Computed values

hexagonal Zn4Ga2O7 (P63/mmc) by DFT-r2SCAN (remark: with a line 71% as strong at 561 cm⁻¹) => position of the strongest Raman peak 649 cm^-1